Computed values

When F on O's site in ferroelectric LiNbO3 [R3c] is calculated with DD-RSH-CAM, the nearest-neighbour F–Li distance, charge state +1 is 2.10 Å, the off-center displacement of F (charge state +1) is 0.06 Å, the nearest-neighbour F–Li distance, charge state 0 is 2.01 Å and the off-center displacement of F (charge state 0) is 0.16 Å.